First-principles data

crystal, symmetry, functional, remark, mixing energy relative to In8P3As2Sb3 and Al8P3As2Sb3 in the Pm structure [meV per atom]
monoclinic Al5In3P3As2Sb3, Pm, LDA, doubtful: it includes the strain energy of another functional's geometry, 13.22